DFT results

At the DFT (r2SCAN) level, a Zn atom (bonded to 5 O; 3.99 Å from the defect) at an O vacancy holding one H (charge +1; as H on metal; the missing O was bonded to 1 Ga and 2 Zn; nearest metals Zn at 1.7 Å, Zn at 1.9 Å, Ga at 2.4 Å, Zn at 2.8 Å and Zn at 2.8 Å) in non-crystalline Ga-Zn oxide of metal composition Ga:Zn = 1:5 (remark: not checked against measurements; a learned potential made the glass; without the cell's charged background, about 0.2 eV higher per unit of positive charge; with the core hole its sign may differ) shows an initial-state Zn 1s core-level binding energy shift relative to the Zn average in the defect-free film of 0.16 eV and a defect-induced initial-state shift in the Zn 1s binding energy of the same atom of 0.11 eV.
According to DFT (r2SCAN), a Zn atom (bonded to 3 O; to 4 O without the defect; 1.56 Å from the defect) at an O vacancy (charge 0; the missing O was bonded to 4 Zn; nearest metals Zn at 1.6 Å, Zn at 1.7 Å, Zn at 1.8 Å, Zn at 2.4 Å and Zn at 3.4 Å) in non-crystalline In-Zn oxide of metal composition In:Zn = 1:2 (remark: not checked against measurements; a learned potential made the glass; with the core hole its sign may differ) has an initial-state Zn 1s core-level binding energy shift relative to the Zn average in the defect-free film of 0.89 eV and a defect-induced initial-state shift in the Zn 1s binding energy of the same atom of 0.82 eV.
At the DFT (r2SCAN) level, a Zn atom (bonded to 4 O; 2.08 Å from the defect) at an O vacancy with one H 3.5 Å away (charge -1; as H on metal; the missing O was bonded to 1 In and 3 Zn; the metals nearest to the vacant site are Zn at 1.5 Å, Zn at 2.0 Å, Zn at 2.1 Å, In at 2.1 Å and In at 3.5 Å) in non-crystalline In-Zn oxide of metal composition In:Zn = 1:3 (remark: not checked against measurements; a learned potential made the glass; it may ionize in a larger cell; metals trap two of the electrons, and in HSE06 such forms are almost never as stable as charge +1; without the cell's charged background, about 0.2 eV higher per unit of positive charge; with the core hole its sign may differ) shows an initial-state Zn 1s core-level binding energy shift relative to the Zn average in the defect-free film of 0.40 eV and a defect-induced initial-state shift in the Zn 1s binding energy of the same atom of 0.25 eV.
According to DFT (r2SCAN), a Zn atom (bonded to 4 O; 3.61 Å from the defect) (the lower in shift of 2 such) at an O vacancy holding two H (charge +2; as one H on metal and a hydroxyl; the missing O was bonded to 3 In and 1 Zn; nearest metals In at 2.1 Å, In at 2.2 Å, Zn at 2.7 Å, In at 2.7 Å and Zn at 2.9 Å) in a-In–Ga–Zn–O with cation ratio In:Ga:Zn = 3:1:1 (remark: not checked against measurements; a learned potential made the glass; without the cell's charged background, about 0.2 eV higher per unit of positive charge; with the core hole its sign may differ) has an initial-state Zn 1s core-level binding energy shift relative to the Zn average in the defect-free film of -0.06 eV and a defect-induced initial-state shift in the Zn 1s binding energy of the same atom of -0.07 eV.
At the DFT (r2SCAN) level, a Zn atom (bonded to 3 O; to 4 O without the defect; 2.57 Å from the defect) at an O vacancy (charge +2; the missing O was bonded to 1 Ga and 3 Zn; nearest metals Ga at 2.1 Å, Zn at 2.4 Å, Zn at 2.4 Å, Zn at 2.6 Å and Zn at 3.3 Å) in non-crystalline Ga-Zn oxide of metal composition Ga:Zn = 1:2 (remark: not checked against measurements; a learned potential made the glass; includes a lasting rearrangement of the glass; without the cell's charged background, about 0.2 eV higher per unit of positive charge; with the core hole its sign may differ) shows an initial-state Zn 1s core-level binding energy shift relative to the Zn average in the defect-free film of 0.58 eV and a defect-induced initial-state shift in the Zn 1s binding energy of the same atom of 0.34 eV.
According to DFT (r2SCAN), a Zn atom (bonded to 4 O; 2.99 Å from the defect) at an O vacancy (charge +2; the missing O was bonded to 2 Ga and 1 Zn; nearest metals Zn at 1.8 Å, Ga at 2.1 Å, Ga at 2.6 Å, Zn at 3.0 Å and Ga at 3.3 Å) in non-crystalline Ga-Zn oxide of metal composition Ga:Zn = 2:1 (remark: not checked against measurements; a learned potential made the glass; without the cell's charged background, about 0.2 eV higher per unit of positive charge; with the core hole its sign may differ) has an initial-state Zn 1s core-level binding energy shift relative to the Zn average in the defect-free film of 0.31 eV and a defect-induced initial-state shift in the Zn 1s binding energy of the same atom of 0.23 eV.
According to DFT (r2SCAN), a Zn atom (bonded to 5 O; to 4 O without the defect; 3.82 Å from the defect) at interstitial H (charge +1; as a hydroxyl; nearest metals In at 2.6 Å, In at 2.6 Å, In at 2.7 Å, Zn at 2.8 Å and Zn at 2.9 Å) in amorphous In-Zn oxide (In:Zn = 2:1) (remark: not checked against measurements; a learned potential made the glass; without the cell's charged background, about 0.2 eV higher per unit of positive charge; with the core hole its sign may differ) has an initial-state Zn 1s core-level binding energy shift relative to the Zn average in the defect-free film of 0.55 eV and a defect-induced initial-state shift in the Zn 1s binding energy of the same atom of -0.08 eV.
According to DFT (r2SCAN), a Zn atom (neighbours O at 1.92, 1.94 and 1.95 Å; H at 1.65 Å; nearest metal In at 2.90 Å; 1.65 Å from the defect) at an O vacancy holding one H (charge +1; as H on metal; the missing O was bonded to 3 In and 1 Zn; nearest metals Zn at 1.8 Å, In at 2.2 Å, In at 2.3 Å, In at 2.8 Å and In at 2.9 Å) in non-crystalline In-Zn oxide of metal composition In:Zn = 1:1 (remark: not checked against measurements; a learned potential made the glass; without the cell's charged background, about 0.2 eV higher per unit of positive charge; with the core hole its sign may differ) has an initial-state Zn 1s core-level binding energy shift relative to the Zn average in the defect-free film of 0.95 eV and a defect-induced initial-state shift in the Zn 1s binding energy of the same atom of 0.75 eV.
At the DFT (r2SCAN) level, a Zn atom (neighbours O at 1.93, 1.96, 2.08 and 2.14 Å; nearest metal In at 3.08 Å; 1.91 Å from the defect) at an O vacancy (charge +2; the missing O was bonded to 1 In, 1 Ga and 2 Zn; nearest metals Zn at 1.9 Å, Ga at 2.2 Å, In at 2.6 Å, Zn at 2.7 Å and Zn at 3.0 Å) in reduced-density amorphous InGaZnO4 (ρ = 4.75 g cm⁻³) (remark: not checked against measurements; a learned potential made the glass; includes a lasting rearrangement of the glass; without the cell's charged background, about 0.2 eV higher per unit of positive charge; with the core hole its sign may differ) shows an initial-state Zn 1s core-level binding energy shift relative to the Zn average in the defect-free film of 0.17 eV and a defect-induced initial-state shift in the Zn 1s binding energy of the same atom of 0.59 eV.
According to DFT (r2SCAN), a Zn atom (with a share of the trapped electrons; neighbours O at 1.97, 2.09 and 2.21 Å; nearest metal Ga at 2.55 Å; 1.3 Å from the defect) at an O vacancy with one H 2.5 Å away (charge -1; as H on metal; the missing O was bonded to 1 Ga and 2 Zn; the metals nearest to the vacant site are Zn at 1.3 Å, Ga at 1.7 Å, Ga at 2.8 Å, Zn at 2.9 Å and Zn at 3.4 Å) in amorphous In-Ga-Zn oxide (In:Ga:Zn = 1:3:6) (remark: not checked against measurements; a learned potential made the glass; metals trap two of the electrons, and in HSE06 such forms are almost never as stable as charge +1; without the cell's charged background, about 0.2 eV higher per unit of positive charge; with the core hole its sign may differ) has an initial-state Zn 1s core-level binding energy shift relative to the Zn average in the defect-free film of 0.65 eV and a defect-induced initial-state shift in the Zn 1s binding energy of the same atom of 0.92 eV.
At the DFT (r2SCAN) level, a Zn atom (bonded to 5 O; 2.60 Å from the defect) at interstitial H (charge -1; as a hydroxyl; nearest metals In at 2.5 Å, In at 2.6 Å, Zn at 2.6 Å, Zn at 2.7 Å and Zn at 2.7 Å) in amorphous In-Ga-Zn oxide (In:Ga:Zn = 3:1:2) (remark: not checked against measurements; a learned potential made the glass; metals trap two of the electrons, and in HSE06 such forms are almost never as stable as charge +1; includes a lasting rearrangement of the glass; without the cell's charged background, about 0.2 eV higher per unit of positive charge; with the core hole its sign may differ) shows an initial-state Zn 1s core-level binding energy shift relative to the Zn average in the defect-free film of 0.00 eV and a defect-induced initial-state shift in the Zn 1s binding energy of the same atom of 0.24 eV.
At the DFT (r2SCAN) level, a Zn atom (bonded to 4 O; to 5 O without the defect; 2.46 Å from the defect) at an O vacancy (charge +2; the missing O was bonded to 2 Ga and 2 Zn; nearest metals Ga at 2.1 Å, Zn at 2.2 Å, Zn at 2.5 Å, Ga at 2.6 Å and Ga at 3.4 Å) in a-In–Ga–Zn–O with cation ratio In:Ga:Zn = 1:2:1 (remark: not checked against measurements; a learned potential made the glass; without the cell's charged background, about 0.2 eV higher per unit of positive charge; with the core hole its sign may differ) shows an initial-state Zn 1s core-level binding energy shift relative to the Zn average in the defect-free film of -0.05 eV and a defect-induced initial-state shift in the Zn 1s binding energy of the same atom of 0.36 eV.
According to DFT (r2SCAN), a Zn atom (bonded to 4 O; 3.83 Å from the defect) at an O vacancy (charge 0; the missing O was bonded to 2 Ga and 1 Zn; nearest metals Ga at 1.5 Å, Ga at 1.7 Å, Ga at 3.5 Å, Ga at 3.6 Å and Zn at 3.6 Å) in non-crystalline Ga-Zn oxide of metal composition Ga:Zn = 1:1 (remark: not checked against measurements; a learned potential made the glass; includes a lasting rearrangement of the glass; with the core hole its sign may differ) has an initial-state Zn 1s core-level binding energy shift relative to the Zn average in the defect-free film of -0.33 eV and a defect-induced initial-state shift in the Zn 1s binding energy of the same atom of -0.14 eV.
At the DFT (r2SCAN) level, a Zn atom (bonded to 4 O; 3.77 Å from the defect) at an O vacancy with one H 3.6 Å away (charge -1; as H on metal; the missing O was bonded to 2 In and 2 Zn; the metals nearest to the vacant site are In at 1.8 Å, In at 2.1 Å, Zn at 2.3 Å, Zn at 2.4 Å and In at 3.5 Å) in amorphous In-Ga-Zn oxide (In:Ga:Zn = 1:1:4) (remark: not checked against measurements; a learned potential made the glass; it may ionize in a larger cell; metals trap two of the electrons, and in HSE06 such forms are almost never as stable as charge +1; without the cell's charged background, about 0.2 eV higher per unit of positive charge; with the core hole its sign may differ) shows an initial-state Zn 1s core-level binding energy shift relative to the Zn average in the defect-free film of -0.25 eV and a defect-induced initial-state shift in the Zn 1s binding energy of the same atom of -0.19 eV.
At the DFT (r2SCAN) level, a Zn atom (bonded to 5 O; to 4 O without the defect; 3.97 Å from the defect) at an O vacancy holding two H (charge 0; as two H on metals; the missing O was bonded to 4 In; nearest metals In at 2.2 Å, In at 2.3 Å, In at 2.4 Å, In at 2.8 Å and Zn at 3.0 Å) in a-In–Ga–Zn–O with cation ratio In:Ga:Zn = 2:1:3 (remark: not checked against measurements; a learned potential made the glass; with the core hole its sign may differ) shows an initial-state Zn 1s core-level binding energy shift relative to the Zn average in the defect-free film of -0.08 eV and a defect-induced initial-state shift in the Zn 1s binding energy of the same atom of 0.25 eV.
According to DFT (r2SCAN), a Zn atom (bonded to 4 O; 3.66 Å from the defect) at an O vacancy holding one H (charge -1; as H on metal; the missing O was bonded to 3 Ga and 1 Zn; nearest metals Ga at 1.6 Å, Ga at 1.7 Å, Ga at 2.3 Å, Zn at 2.6 Å and Ga at 3.4 Å) in amorphous Ga-Zn oxide (Ga:Zn = 5:1) (remark: not checked against measurements; a learned potential made the glass; metals trap two of the electrons; without the cell's charged background, about 0.2 eV higher per unit of positive charge; with the core hole its sign may differ) has an initial-state Zn 1s core-level binding energy shift relative to the Zn average in the defect-free film of 0.17 eV and a defect-induced initial-state shift in the Zn 1s binding energy of the same atom of 0.09 eV.
At the DFT (r2SCAN) level, a Zn atom (bonded to 4 O; 3.81 Å from the defect) at an O vacancy holding one H (charge -1; as H on metal; the missing O was bonded to 1 In and 3 Zn; nearest metals Zn at 1.6 Å, Zn at 1.9 Å, In at 2.1 Å, Zn at 2.5 Å and Zn at 3.1 Å) in non-crystalline In-Zn oxide of metal composition In:Zn = 1:5 (remark: not checked against measurements; a learned potential made the glass; it may ionize in a larger cell; metals trap two of the electrons, and in HSE06 such forms are almost never as stable as charge +1; without the cell's charged background, about 0.2 eV higher per unit of positive charge; with the core hole its sign may differ) shows an initial-state Zn 1s core-level binding energy shift relative to the Zn average in the defect-free film of 0.29 eV and a defect-induced initial-state shift in the Zn 1s binding energy of the same atom of -0.12 eV.
At the DFT (r2SCAN) level, a Zn atom (bonded to 5 O; to 4 O without the defect; 3.53 Å from the defect) at an O vacancy (charge +2; the missing O was bonded to 1 In, 1 Ga and 1 Zn; nearest metals Ga at 1.9 Å, Zn at 2.0 Å, In at 2.6 Å, Ga at 3.3 Å and Ga at 3.3 Å) in a-In–Ga–Zn–O with cation ratio In:Ga:Zn = 2:1:2 (remark: not checked against measurements; a learned potential made the glass; includes a lasting rearrangement of the glass; without the cell's charged background, about 0.2 eV higher per unit of positive charge; with the core hole its sign may differ) shows an initial-state Zn 1s core-level binding energy shift relative to the Zn average in the defect-free film of 0.04 eV and a defect-induced initial-state shift in the Zn 1s binding energy of the same atom of -0.15 eV.
At the DFT (r2SCAN) level, a Zn atom (bonded to 4 O; 3.49 Å from the defect) at an O vacancy holding two H (charge +2; as one H on metal and a hydroxyl; the missing O was bonded to 2 In and 2 Zn; nearest metals Zn at 1.9 Å, In at 2.2 Å, In at 2.5 Å, Zn at 2.6 Å and Ga at 3.3 Å) in a-In–Ga–Zn–O with cation ratio In:Ga:Zn = 1:1:2 (remark: not checked against measurements; a learned potential made the glass; without the cell's charged background, about 0.2 eV higher per unit of positive charge; with the core hole its sign may differ) shows an initial-state Zn 1s core-level binding energy shift relative to the Zn average in the defect-free film of -0.49 eV and a defect-induced initial-state shift in the Zn 1s binding energy of the same atom of 0.06 eV.
According to DFT (r2SCAN), a Zn atom (bonded to 4 O; to 5 O without the defect; 3.63 Å from the defect) at an O vacancy holding two H (charge +2; as one H on metal and a hydroxyl; the missing O was bonded to 3 Ga; nearest metals Ga at 1.5 Å, Zn at 2.9 Å, Ga at 3.0 Å, Ga at 3.0 Å and Ga at 3.0 Å) in a-In–Ga–Zn–O with cation ratio In:Ga:Zn = 1:4:1 (remark: not checked against measurements; a learned potential made the glass; includes a lasting rearrangement of the glass; without the cell's charged background, about 0.2 eV higher per unit of positive charge; with the core hole its sign may differ) has an initial-state Zn 1s core-level binding energy shift relative to the Zn average in the defect-free film of -0.08 eV and a defect-induced initial-state shift in the Zn 1s binding energy of the same atom of 0.04 eV.
At the DFT (r2SCAN) level, a Zn atom (bonded to 4 O; 2.30 Å from the defect) at an O vacancy with one H 3.3 Å away (charge -1; as H on metal; the missing O was bonded to 2 In and 2 Zn; the metals nearest to the vacant site are In at 1.6 Å, Zn at 1.8 Å, Zn at 2.0 Å, Zn at 2.3 Å and Zn at 3.6 Å) in a-In–Ga–Zn–O with cation ratio In:Ga:Zn = 5:1:6 (remark: not checked against measurements; a learned potential made the glass; it may ionize in a larger cell; metals trap two of the electrons, and in HSE06 such forms are almost never as stable as charge +1; without the cell's charged background, about 0.2 eV higher per unit of positive charge; with the core hole its sign may differ) shows an initial-state Zn 1s core-level binding energy shift relative to the Zn average in the defect-free film of 0.27 eV and a defect-induced initial-state shift in the Zn 1s binding energy of the same atom of 0.04 eV.